Computed values

We ran r2SCAN+rVV10 on C24H14N2 (P21, no. 4) and found that its b-axis electron effective mass is 4.4 m_0 and its m_e*[100] is 7.9 m_0. When La10Ga5Br4 (I4/mcm) is calculated with r2SCAN+rVV10, the real permittivity ε′ at 633 nm is 1.3 and the absorptive part ε_2 of the complex permittivity for 633 nm light is 19. We ran r2SCAN on Hf8Ti2FeSb5 (I422) and found that its shortest Fe–Sb distance is 2.72 Å, its distance between nearest titanium atoms is 2.72 Å, its shortest Ti–Sb distance is 2.79 Å and its shortest Hf–Fe distance is 2.83 Å. We ran r2SCAN on Bi2Mg8Rh (C2/m, no. 12) and found that its Rh 4d contribution to N(E_F) in states per eV per Rh atom is 0.35, its Bi 6s contribution to N(E_F) in states per eV per Bi atom is 0.021 and its Bi 6p contribution to N(E_F) in states per eV per Bi atom is 0.15.